Mo(110) (bare) versus the hydroxylated monoclinic ZrO2(-111) surface (4.5 bridging OH groups per nm²), initial uptake of MoCl5 after the inhibitor 3-hexyne (100 Pa; a full layer wherever it stays), precursor pressure of 10 Pa; transition-state theory on optB88-vdW//r2SCAN+rVV10 (no better than guessing on published processes) (remark: r2SCAN+rVV10 missed its lab check on sticking probabilities; first steps on ideal surfaces, not a film's selectivity; the limits are for a further step that takes 1 s or no time; this approach missed its lab check on selectivity; uptake on Mo(110) is rough; uptake on ZrO2 is rough); lower limit of log10 r_uptake(Mo(110)) − log10 r_uptake(ZrO2) at 400 °C: -4.6; lower limit of log10 r_uptake(Mo(110)) − log10 r_uptake(ZrO2) at 550 °C: -7.0; log10(uptake rate on Mo(110) / uptake rate on ZrO2) at 400 °C, upper limit: -0.1; log10(uptake rate on Mo(110) / uptake rate on ZrO2) at 550 °C, upper limit: -0.4